Calculated properties

RuO4 adsorbed on a-Ta$_{2}$O$_{5}$ with an OH site density of 4.7 sites/nm² (1.27 nm² cell) was studied in optB88-vdW//r²SCAN+rVV10 (remark: not checked against measurements; one patch of a glass that a learned potential made; the slab has a lower form), where its molecular adsorption energy (negative if bound) equals -0.74 eV.

the gas-phase oxidative addition Ru(acac)2(CO) + HCl → RuH(acac)2Cl(CO) (acac: acetylacetonate) was studied in transition-state theory with Eckart tunneling on ωB97M-V//ωB97X-D3(BJ) (remark: this method missed its lab check on rates; may be far slower at low pressure), where its base-10 logarithm of the high-pressure-limit probability of reaction per collision at 100 °C equals -12.2, its base-10 logarithm of the high-pressure-limit probability of reaction per collision at 200 °C equals -10.5, its base-10 logarithm of the high-pressure-limit probability of reaction per collision at 300 °C equals -9.4 and its base-10 logarithm of the high-pressure-limit probability of reaction per collision at 400 °C equals -8.6.